At the DFT-r2SCAN level, a neutral O vacancy in MgZnO2 (space group R-3m) (64-atom cell, from the pure elements) shows a formation energy of 5.65 eV.
According to DFT (LDA), C14 HfAl2 (space group P63/mmc) has a density of states within about 0.4 eV of the Fermi energy of 0.356 states/eV per atom.
At the DFT-r2SCAN level, V_Ge^× in GeSi2 (space group Imm2) (30-atom cell, Si-rich growth conditions) shows a formation energy of 4.12 eV.
According to HSE06@PBE, ordered In0.5Ga0.5S (space group R3m) has a calculated electronic band gap of 1.64 eV.
At the DFT-PBE level, the (100) surface of InAlN2 (space group Pna21) (8.6 Å film) shows an electron affinity χ of 4.23 eV.
According to DFT (LDA), Ta3Nb3PN5 (space group C2) has an E_form of -1.47 eV per atom.
According to DFT (LDA), the (10-10) surface of α-MnTe (space group P63/mmc) (11.0 Å film) (remark: not the ground state; doubtful: it includes the strain energy of another functional's geometry) has a surface energy of 0.77 J m⁻².
At the DFT-PBEsol level, CsPbBrCl2 perovskite (space group P4/mmm) shows a cell volume per atom of 37.1 Å³/atom.
At the DFT-HSE06 level, GaBP2 (space group P3m1) shows a calculated minimum direct band gap of 1.840 eV.
At the PET-OMat-S (machine-learned potential) level, HfVO4 (space group Cmmm) shows a cell volume per atom of 11.5 Å³/atom.
According to vdW-DF-C09, a sheet of In2SeS (space group P3m1) (2 layers) has a calculated electronic band gap of 1.25 eV.
According to DFT-PBE, the (100) surface of TiNbO4 (space group I-4m2) (7.9 Å film) (remark: doubtful) has a density of states within about 0.2 eV of the Fermi energy of 0.277 states/eV per atom.